Simulation summary

Compound & Symmetry & Case & Theory & Calculated band gap [eV] \\
\hline
CrB3 & R-3m, #166 & at the lattice parameters of WB3 & HSE06 & 0.00 \\